DFT results

## amorphous InGaZnO4 (a-InGaZnO4), In atom (with a share of the trapped electrons; neighbours O at 2.11, 2.12, 2.19 and 2.36 Å; nearest metal In at 3.07 Å; 1.75 Å from the defect) at an O vacancy (charge 0; the missing O was bonded to 3 In and 1 Ga; nearest metals In at 1.8 Å, In at 2.0 Å, In at 2.2 Å, Ga at 2.4 Å and Ga at 3.3 Å)
r²SCAN results
remark: not checked against measurements; a learned potential made the glass; with the core hole its sign may differ
initial-state In 1s binding-energy shift (relative to its element's mean in the defect-free film): 0.29 eV
initial-state In 1s binding-energy shift (relative to the same atom without the defect): 0.44 eV